Crystal  Space group  Case  Method  Remark  Result
BuNH2 adsorbed on Ru(0001), with a quarter layer of O in hcp hollows (2×2)  -  coverage 0.99 per nm², intact  r²SCAN+rVV10  -  surface distortion energy 0.07 eV; molecular deformation energy on adsorption 0.07 eV; interaction term of the adsorption energy, with adsorbate and surface in their deformed geometries -2.11 eV; dispersion component of the adsorption energy from the nonlocal correlation functional -0.54 eV
the aqueous cleavage of the Ge-Ge bond of Ge(GeH3)2F-GeH3 (a cluster model of germanium) by HF2⁻  -  3 further explicit waters, etchant at 1 mol/L, associative path  r²SCAN-D4/SMD//B3LYP-D4  this method missed its lab check  ΔG(separated reactants → reactant complex) at 25 °C 23.3 kJ/mol; ΔG for forming the first intermediate, an adduct, from the separate reactants at 25 °C 29.0 kJ/mol; free energy of intermediate 2, with the bond cleaved and a new group on the centre, relative to the isolated reactants at 25 °C 117.7 kJ/mol; ΔG of the product complex vs. separated reactants (25 °C) 12.3 kJ/mol
gas-phase dissociation Al(tBu)2 → Al(tBu) + tBu  -  -  CCSD(T)//ωB97X-D3(BJ)  not checked against measurements  bond dissociation energy (BDE) at 0 K 1.37 eV
supported Pt_6 cluster on a single layer of WS2  -  lowest heaped or upright form  r²SCAN+rVV10  -  shortest Pt-Pt bond length in the cluster 2.50 Å; distance to the nearest surface S atom 2.17 Å; sum of the Bader charges of the cluster atoms -0.05 e; sum of the Hirshfeld spin moments of the cluster atoms 1.9 μ_B; cluster–support adhesion energy, E_adh (gas-phase cluster fixed in the adsorbed geometry as reference, positive for binding) 5.75 eV
BN  F-43m  interstitial Zn, in the growth that favours it most, with chemical potentials relative to the elements of 0 eV for Zn  r²SCAN with HSE06 band edges  a lower state may be missing; the guest may have taken a host atom's site; not converged with the cell's size; not checked against measurements  formation energy at the VBM for charge state -1 19.38 eV; formation energy at the VBM for charge state -2 24.53 eV
gaseous GeH(OH)2  -  name: hydridodihydroxogermanium  PBE0-D3(BJ)//ωB97X-D3(BJ)  not checked against measurements  vertical ionization potential 8.62 eV; adiabatic ionization potential 7.50 eV; EA_vert 1.02 eV; adiabatic electron affinity (EA_a) 1.82 eV; vertical detachment energy (VDE) of the anion 2.48 eV
amorphous InGaZnO4 (cooled at 3 K/ps)  -  Ga atom (with a share of the trapped electrons; neighbours O at 1.84, 1.89 and 1.90 Å; nearest metal In at 2.60 Å; 2.03 Å from the defect) at an O vacancy holding one H (charge -1; as H on metal; the missing O was bonded to 1 Ga and 3 Zn; nearest metals Zn at 2.0 Å, Ga at 2.0 Å, In at 2.1 Å, Zn at 2.8 Å and Ga at 2.9 Å)  HSE06 on r²SCAN geometries  such values missed their lab check; a learned potential made the glass; metals trap two of the electrons, and in HSE06 such forms are almost never as stable as charge +1  ⁷¹Ga quadrupole coupling constant (C_Q) -15.8 MHz; asymmetry parameter of the nuclear quadrupole interaction 0.41
chlorine-terminated Si(110) surface  -  neutral Al atom on Si's site, 1.25 nm² cell  r²SCAN+rVV10  this method missed its lab check; includes the strain of a crowded layer  E_seg (layer 6 → top layer), negative if favorable -0.56 eV; total-energy difference E_2nd layer − E_6th layer 0.01 eV; subsurface segregation energy from layer 6 to layer 3, negative if favored -0.07 eV; segregation energy from layer 6 to layer 4, negative if favorable -0.06 eV; segregation energy from the sixth atomic layer to the top atomic layer, with that site's Cl gone to the gas as ½ Cl2 (negative if favourable) 1.20 eV
gaseous NiCl2(OH2)  -  -  PBE0-D3(BJ)  -  ΔE(BS singlet − triplet) 55.0 kJ/mol
single gas-phase pair of neutral Li and Hg atoms  -  lowest electronic state found, relative to the separate atoms  scalar-relativistic PBE0  not checked against measurements  pair interaction energy at an interatomic distance of 1.5 Å 6.202 eV; pair interaction energy at an interatomic distance of 1.6 Å 4.433 eV; pair interaction energy at an interatomic distance of 1.8 Å 2.227 eV; pair interaction energy at an interatomic distance of 2 Å 1.010 eV; pair interaction energy at an interatomic distance of 2.2 Å 0.376 eV; pair interaction energy at an interatomic distance of 2.4 Å 0.060 eV
CH2OH(a) → HCHO(a) + H(a) on the Rh(111) facet  -  -  optB88-vdW//rev-vdW-DF2  not checked against measurements  ΔE_rxn (species adsorbed separately) -0.18 eV
surface-bound SiH on the (111) facet of molybdenum  -  1.2 nm² cell  rev-vdW-DF2  -  ΔEf per adsorbate at 0.8 nm^-2 vs. SiH4(g) and H2(g), mean -2.01 eV; ΔEf per adsorbate at 5.8 nm^-2 vs. SiH4(g) and H2(g), mean -2.34 eV; ΔEf per adsorbate at 9.2 nm^-2 vs. SiH4(g) and H2(g), mean -1.87 eV; ΔEf per adsorbate at 10.0 nm^-2 vs. SiH4(g) and H2(g), mean -1.81 eV; ΔEf per adsorbate at 10.8 nm^-2 vs. SiH4(g) and H2(g), mean -1.70 eV; ΔEf per adsorbate at 11.6 nm^-2 vs. SiH4(g) and H2(g), mean -1.57 eV